| compound | space group | case | functional | remark | substitution energy E_sub [eV] |
|---|---|---|---|---|---|
| monoclinic InScY2N4 | C2/m | substitutional cadmium on the indium site, 1 in every 4 substituted | DFT (r2SCAN) | - | 1.69 |
| rhombohedral Zr4O | R-3 | substitutional carbon on the oxygen site (site 1 of 2), 1 in every 6 substituted | DFT (LDA) | doubtful: it includes the strain energy of another functional's geometry | 4.70 |